Calculated properties

ωB97M-V//r2SCAN+rVV10 predicts that EtOH adsorbed on β-Si3N4(0001) with 6.0 F and 6.0 NH per nm² (adsorbed as the whole molecule, 0.67 per square nanometre) (remark: not checked against measurements) has an adsorption energy (negative if bound) of -0.58 eV.

rev-vdW-DF2 gives a 3-layer stack of MoS2 in AbA BcB AbA stacking (sites lettered from the bottom, anions in capitals) (remark: not checked against measurements) a van der Waals gap between the facing atomic planes of layers 1 and 2 from the bottom of 3.017 Å and a van der Waals gap between the facing atomic planes of layers 2 and 3 from the bottom of 3.017 Å.

DD-PBE0 on HSE06 geometries predicts that O on As's site next to a vacancy of Ga in zinc-blende GaAs [F-43m] (charge 0, spin 1, about Cs symmetry, nucleus: As with 3 Ga at 2.44 to 2.46 Å, with the most spin, mean of 2 alike) (remark: the isotropic part lacks core polarization) has an A_iso(⁷⁵As) of 165 MHz and a ⁷⁵As anisotropic hyperfine constant b (A∥ = a + 2b) of 55.5 MHz.

optB88-vdW//rev-vdW-DF2 predicts that PF2O* → PF2* + O* on Co(0001) (remark: the same calculation in rev-vdW-DF2 missed its lab check) has an activation barrier relative to the adsorbed reactant of 1.12 eV.

harmonic transition-state theory on optB88-vdW//rev-vdW-DF2 predicts that SiFN(CH3)2(a) → SiN(CH3)2(a) + F(a) on the Si-terminated (10-12) face of TaSi2 (remark: the same calculation in rev-vdW-DF2 missed its lab check on barriers) has a log₁₀ of the forward rate constant kf (s⁻¹) at 200 °C of 4.2, a log₁₀ of the forward rate constant kf (s⁻¹) at 300 °C of 5.9, a log₁₀ of the forward rate constant kf (s⁻¹) at 400 °C of 7.1 and a 300 °C reverse rate constant per site at unit coverages, log10(k/s⁻¹) of 6.0.

r2SCAN meta-GGA predicts that Pca2₁ HfO2 with 6.25% Ce on the cation sites (ε_biax = +3%, (111) film, one Hf30Ce2O64 SQS, monodomain, axes: 1 long, 3 along P (P = 0 in fluorite)) (remark: not checked against measurements) has an elastic constant C44 of 78 GPa, an elastic constant C55 of 14 GPa and an elastic constant C66 of 86 GPa.

HSE06 + a hydrogenic model with r2SCAN's band mass gives a chlorine atom occupying a tellurium lattice site in rhombohedral Bi2Te3 [R-3m] (substitutional site 3a, coordination number 6 with Bi ligands, mean bond length at the site 3.27 Å) (remark: spin-orbit coupling matters here, and is left out; this method missed its lab check) a (+/0) thermodynamic transition level above the valence band edge of 0.83 eV and a (+/0) thermodynamic transition level below the conduction band edge of 0.00 eV.

a collision-limit estimate on PBE0-D3(BJ) predicts that the gas-phase reaction MoOBr3 → MoBr3 + O (remark: not checked against measurements) has a log10 of the upper-bound first-order rate constant (s⁻¹) in the high-pressure limit at 200 °C of -46.3, a log10 of the upper-bound first-order rate constant (s⁻¹) in the high-pressure limit at 300 °C of -35.3 and a log10 of the upper-bound first-order rate constant (s⁻¹) in the high-pressure limit at 400 °C of -27.6.

DD-PBE0 on HSE06 geometries gives Si on Ga's site next to a vacancy of Ga in β-Ga2O3 [C2/m] (charge -1, spin 1/2, on the Ga site with 4 O at a mean 1.84 Å and the Ga site with 4 O at a mean 1.84 Å, about Cs symmetry, nucleus: Si with 6 O at 1.74 to 1.86 Å, part of the defect, 3.82 Å from the atom with the most spin) (remark: this charge is never the stable one; the isotropic part lacks core polarization) a ²⁹Si a_iso of 0.74 MHz and an axial spin-dipolar term b of the ²⁹Si A-tensor (A∥ = a_iso + 2b) of -0.28 MHz.

LC-ωPBE-D3(BJ)/SMD//B3LYP-D4 with no outer waters gives the aqueous conversion of [Hf(C2H5O2)(OH)3(H2O)] (distorted octahedral, singlet, ligand bound by 1 alcohol O and 1 alcohol OH, protonated at coordinated alcohol O) to [Hf(C2H5O2)(OH)3(H2O)2] (octahedral, singlet, ligand bound by 1 alcohol O, protonated at alcohol O) (balanced by liquid water; ligand, in any protonation state: ethylene glycol) (remark: not checked against measurements) a standard free energy change ΔG° at 25 °C of 11.6 kJ mol⁻¹.

r2SCAN with a full core hole gives an O atom (neighbours Zn at 1.93 Å (which has 4 O), Zn at 1.98 Å (4 O), Zn at 2.05 Å (4 O), In at 2.22 Å (6 O); 2.14 Å from the defect) at an O vacancy (charge +2; the missing O was bonded to 3 In and 1 Zn; nearest metals Zn at 1.7 Å, In at 2.6 Å, In at 2.7 Å, In at 2.8 Å and Zn at 3.2 Å) in amorphous In-Zn-O with In:Zn = 1:3 (1 eV smearing, energy calibration from the experimental ZnO peak position) (remark: such values missed their lab check; a learned potential made the glass; includes a lasting rearrangement of the glass) a rising-edge energy at 0.25 Mb in the O K-edge absorption spectrum of 531.64 eV, an O K-edge absorption centroid position in the 528–548 eV window of 538.73 eV, an O K-edge XAS peak position (1st of 2 peaks) of 534.1 eV and an E_peak (O K-edge XAS, 2nd of 2 peaks) of 541.7 eV.

ωB97M-V/SMD//B3LYP-D4 gives the acid attack by aqueous H3O⁺ that hydrolyzes the Si-O bond of the Si oxynitride model cluster Si(NH2)2(OH)-OSiH3 (3 additional explicit H₂O, etchant at 1 mol L⁻¹, associative reaction path) (remark: this method missed its lab check; in ωB97M-V/SMD it lies below a neighboring minimum, so is no barrier from that side) a ΔG of TS2 vs. separated reactants (H transfer, 25 °C) of -7.1 kJ mol⁻¹.

r2SCAN+rVV10 gives F in place of O at the 180° domain wall on (11-20) in R3c LiNbO3 (the Y wall, charge +1, defect at (0.25, 0.625, 0.875) of the non-polar parent's rhombohedral cell, one defect per 82 Å² of wall) (remark: not checked against measurements; uncorrected for its images' field, which can attract the wall) an E_bind (defect–wall, positive when attractive) of -0.024 eV and a defect energy offset between the two domains, magnitude of 0.019 eV.

transition-state theory on r2SCAN+rVV10 predicts that the reaction Si-C + HF → Si-F + H-C of one molecule with one Si-C bond in amorphous silicon oxycarbide with 9% C and no H (modelled as Si42C10O64) (at one 1.89 Å bond picked as typical, with the attacked Si bonded to 3 O and 1 C, and the leaving C to 4 Si at angles of 107°, 114° and 117° to the bond) (remark: not checked against measurements; the glass is a bond-switching model; no tunnelling or back reaction) has a log10 of the pre-exponential factor in s⁻¹ at 900 °C, including the zero-point contribution of 13.1.

r2SCAN meta-GGA gives an O atom (bonded to 1 In, 1 Ga and 1 Zn; 2.51 Å from the defect) at interstitial H (charge -1; as a hydroxyl; nearest metals Zn at 2.3 Å, In at 2.6 Å, In at 2.7 Å, In at 3.0 Å and In at 3.0 Å) in amorphous In-Ga-Zn oxide (In:Ga:Zn = 2:1:1) (remark: not checked against measurements; a learned potential made the glass; it may ionize in a larger cell; metals trap two of the electrons, and in HSE06 such forms are almost never as stable as charge +1; without the cell's charged background, about 0.2 eV higher per unit of positive charge; with the core hole its sign may differ) an initial-state O 1s core-level shift (CLS) from the mean O binding energy in the defect-free film of -0.20 eV and an O 1s binding energy shift without final-state effects, relative to the same atom in the absence of the defect of 0.01 eV.

HSE06 hybrid DFT predicts that an O vacancy holding one H (charge 0; as H on metal; the missing O was bonded to 1 Ga and 2 Zn; nearest metals Zn at 1.4 Å, Zn at 2.0 Å, Ga at 2.6 Å, Ga at 3.2 Å and Zn at 3.5 Å) in amorphous Ga-Zn-O with Ga:Zn = 1:2 (remark: not checked against measurements; a learned potential made the glass) has a ΔE vs. the mean of the q+1 and q−1 charge states (state q never stable if ΔE > 0) of 0.63 eV.